r2SCAN shifted to the HSE06 gap predicts that PbMg(SO₄)₂ (#12) has an onset of direct absorption at 1 per μm of 6.56 eV, a calculated onset above band gap of 0.33 eV, an onset of direct absorption at 10 per μm of 6.62 eV, a direct absorption at 589 nm of 0.00 per μm and an efficiency of an ideal solar cell 0.5 μm thick by direct absorption of 0.0 %.